At the vdW-DF2 level, Cs<sub>2</sub>SnCl<sub>6</sub> (cesium tin chloride) (#164) (remark: doubtful: it includes the strain energy of another functional's geometry) shows a formation energy per atom of -1.7 eV atom⁻¹.
According to PBEsol, CsRbK2Lu4P4O2 (Amm2) has a formation energy per atom of -1.5 eV atom⁻¹.
At the optB88-vdW level, La<sub>4</sub>Y<sub>4</sub>BiSb<sub>3</sub> (lanthanum yttrium bismuth antimonide) (#107) (remark: doubtful: it includes the strain energy of another functional's geometry) shows a formation energy per atom of -0.8 eV atom⁻¹.
According to optB86b-vdW, Li<sub>2</sub>PbGeSe<sub>4</sub> (#121) (remark: doubtful: it includes the strain energy of another functional's geometry) has a formation energy per atom of -0.7 eV atom⁻¹.
At the HSE06 level, WSi (P4/nmm) (remark: doubtful: it includes the strain energy of another functional's geometry) shows a formation energy per atom of -0.3 eV atom⁻¹.
At the rVV10 level, a sheet of CaS2C2O6F6 (R-3) (1 layer) shows a formation energy per atom of -1.7 eV atom⁻¹.
At the PET-OMAD-S (machine-learned potential) level, NaCa<sub>3</sub>Bi<sub>2</sub>H (sodium calcium bismuth hydride) (#71) shows a formation energy per atom of -0.8 eV atom⁻¹.
According to LDA, MgNiO3 (R-3) (remark: doubtful: it includes the strain energy of another functional's geometry) has a formation energy per atom of -1.7 eV atom⁻¹.
At the HSE06 level, intermetallic Ti<sub>3</sub>Mo<sub>3</sub>Al<sub>2</sub> (#155) (remark: doubtful: it includes the strain energy of another functional's geometry) shows a formation energy per atom of -0.3 eV atom⁻¹.
According to PET-MAD-S 1.6+D3(BJ) (machine-learned potential), Mg2Cd3Se2Te3 (Imm2) has a formation energy per atom of -0.8 eV atom⁻¹.
According to PET-OMAD-S (machine-learned potential), V<sub>3</sub>WAl<sub>2</sub>C<sub>2</sub> (vanadium tungsten aluminum carbide) (#156) has a formation energy per atom of -0.5 eV atom⁻¹.
At the r²SCAN level, intermetallic NiPd<sub>3</sub>Pt<sub>4</sub>Sn<sub>4</sub> (#8) shows a formation energy per atom of -0.4 eV atom⁻¹.
At the r²SCAN+D3(BJ) level, a free-standing 2D crystal of Mo<sub>5</sub>S<sub>6</sub>Se<sub>4</sub> (#8) (1 layer thick) shows a formation energy per atom of -0.9 eV atom⁻¹.
According to SevenNet-l3i5 (machine-learned potential), intermetallic CoAl<sub>7</sub> (#10) has a formation energy per atom of -0.1 eV atom⁻¹.
According to HSE06, intermetallic PtAg<sub>3</sub> (#221) (remark: doubtful: it includes the strain energy of another functional's geometry) has a formation energy per atom of 0.0 eV atom⁻¹.
At the PBEsol level, CaRhSb2 (P4/nmm) shows a formation energy per atom of -0.7 eV atom⁻¹.